Calculated properties

an intermediate of the gas-phase ligand exchange WHCl5 + BH3 → WH2Cl4 + BH2Cl, singlet, with both the old and the new bonds by PBE0-D3(BJ)//ωB97X-D3(BJ) (remark: not checked against measurements) => H_rel (298 K, separated reactants as zero) -141.0 kJ/mol
intermediate of the gas-phase ligand exchange Sc(Me-amd)Cp2 + BH3 → ScHCp2 + BH2N(C(CH3)(NCH3))(CH3), singlet, with both the old and the new bonds; Me-amd: N,N'-dimethylacetamidinate by ωB97M-V//ωB97X-D3(BJ) (remark: not checked against measurements) => H_rel (298 K, separated reactants as zero) -155.4 kJ/mol